Computed values

transition-state theory on HSE06-D3(BJ)//r²SCAN+rVV10 gives the reaction Hf(NEtMe)4 → Hf(NEtMe)3* + NEtMe* (with further changes of bonds, opening one of the surface's Si-O bonds; Hf(NEtMe)4 = tetrakis(ethylmethylamido)hafnium) on SiO₂ (amorphous, dried, strained exposed Si, 1.4 free OH/nm²) (in-plane cell area 1.45 nm², pressure of the gas 10 Pa) (remark: r2SCAN+rVV10 missed its lab check on sticking probabilities; a higher saddle may lie on the way; an upper limit; no saddle was found; one patch of a glass that a learned potential made; other bonds change too; the slab has a lower form) a common logarithm of the net per-site reaction rate in s⁻¹ at 150 °C, competition from other reactions ignored of 4.1, a common logarithm of the net per-site reaction rate in s⁻¹ at 250 °C, competition from other reactions ignored of 4.1, a common logarithm of the net per-site reaction rate in s⁻¹ at 350 °C, competition from other reactions ignored of 4.0 and a common logarithm of the net per-site reaction rate in s⁻¹ at 450 °C, competition from other reactions ignored of 4.0.
transition-state theory on optB88-vdW//r²SCAN+rVV10 gives the reaction [C2H2O2]H* + RuO4 → [C2H2O2]ORuO2(OH)* at a full inhibitor layer of acetic acid (bound by AcOH + NH2* → C2H3O2* + NH3; 4.3 per nm²) on amorphous Si3N4 with 4.3 NH2 and 4.3 NH per nm² (1.16 nm² cell, gas at 10 Pa) (remark: not checked against measurements; from a constrained structure, not a true saddle; its edge-sharing tetrahedra may be unusually reactive; one patch of a glass that a learned potential made; the slab has a lower form; with estimated vibrations) a common logarithm of the net per-site reaction rate in s⁻¹ at 150 °C, competition from other reactions ignored of -5.1, a common logarithm of the net per-site reaction rate in s⁻¹ at 250 °C, competition from other reactions ignored of -4.5 and a common logarithm of the net per-site reaction rate in s⁻¹ at 350 °C, competition from other reactions ignored of -5.7.